tetragonal PdPtAuZn [I4/mmm, #139]; HSE03+SOC (remark: doubtful: it includes the strain energy of another functional's geometry); energy of mixing from Pd2AuZn and Pt2AuZn in the P4/mmm structure -1.175 meV/atom
tetragonal PdPt$_3$Au$_2$Zn$_2$ [I4mm, #107]; r2SCAN+SOC (remark: doubtful: it includes the strain energy of another functional's geometry); energy of mixing from Pd2AuZn and Pt2AuZn in the P4/mmm structure -0.159 meV/atom